Calculated properties

Formula  Case  Method  Sn-O distance at the transition state (a bond that the reaction forms) [Å]  O-H distance at the transition state (a bond that the reaction forms) [Å]  Scissile O–H bond length in the transition structure [angstrom]  Lower bound on the imaginary frequency of the transition state [cm⁻¹]
hydroxylated α-cristobalite SiO2(101) (4.9 OH/nm², single silanols)  etch step (*O)3SnF + H2O(g) → (*O)2SnF(OH)···*OH (H2O adding across the Sn-O back bond; Sn in place of the reacting Si atom), A_cell = 1.63 nm²  r2SCAN+rVV10  2.07  1.19  1.26  870